* Ca2Ni6BP (No. 166): DFT-r2SCAN interband ε2 (3 eV) 8.4, interband ε2 (5 eV) 4.5
* RbKPb2Sb2 (No. 156): r2SCAN+rVV10 electrons per atom (filled shells, Pb 6p) 2.5, band centre from the valence band top (filled shells, Pb 6p) -2.37 eV, electrons per atom (filled shells, Sb 5s) 1.7, band centre from the valence band top (filled shells, Sb 5s) -8.84 eV, electrons per atom (filled shells, Sb 5p) 3.7, band centre from the valence band top (filled shells, Sb 5p) -2.02 eV
* Rb4CePu3S8 (No. 166): r2SCAN+rVV10 mean Bader basin volume (Rb) 27.9 Å³, mean Bader basin volume (Ce) 20.5 Å³, mean Bader basin volume (Pu) 21.0 Å³, mean Bader basin volume (S) 32.9 Å³
* NaBS2 (No. 167): DFT-r2SCAN electrons per atom (filled shells, B 2p) 2.3, electrons per atom (filled shells, S 3p) 4.6, band centre from the valence band top (filled shells, S 3p) -2.63 eV
* Nd2Cu2O2SeS (P4mm): DFT-r2SCAN nearest neighbours (Nd–O) 2.32 Å, nearest neighbours (Cu–S) 2.37 Å, nearest neighbours (Cu–Se) 2.54 Å
* AcZnI (No. 164): DFT-HSE06 computed least direct gap 0.36 eV
* K2CdNp3O12 (No. 12): DFT-HSE06 computed band gap 2.91 eV
* Pu2Pt2In (P4/mbm): DFT-r2SCAN largest spin moment within a sphere 4.80 μB, best other order less best altermagnet -54 meV per magnetic atom
* Zn3Ga2Se6 (No. 146): DFT-r2SCAN shear modulus 26.3 GPa, Young's modulus 66.2 GPa, Poisson ratio 0.26, density 5.10 g/cm³, hydrostatic bulk modulus 46.0 GPa, universal anisotropy index 0.21
* Ti3SnO7 (No. 11): DFT-HSE06 computed band gap 2.53 eV
* VRh6Sn (No. 123): DFT-r2SCAN (remark: metallic, and in good metals electrons carry most of the heat) bulk over shear modulus 2.02, longitudinal sound speed 5.97 km/s, transverse sound speed 3.26 km/s, mean sound speed 3.63 km/s, Debye temperature 446 K, minimum lattice thermal conductivity 1.2 W/(m K)
* HfZrCo4B4 (No. 123): DFT-r2SCAN mean Bader charge (Hf) 1.88 e, mean Bader charge (Zr) 1.82 e, mean Bader charge (Co) -0.26 e, mean Bader charge (B) -0.67 e
* La2Rh5Zn2Sn (P4/mbm): DFT-r2SCAN reflectance (450 nm) 43 %, reflectance (550 nm) 52 %, reflectance (633 nm) 51 %, reflectance (650 nm) 51 %
* RbLaW2O8 (No. 12): DFT-HSE06 computed band gap 5.22 eV
* CaYZnIn (No. 99): DFT-r2SCAN formation energy -0.47 eV/atom
* Ca3ScSe4 (No. 123): DFT-r2SCAN states at the Fermi level per eV per atom of its element (Ca 3d) 0.15, states at the Fermi level per eV per atom of its element (Sc 3d) 1.53, states at the Fermi level per eV per atom of its element (Se 4p) 0.033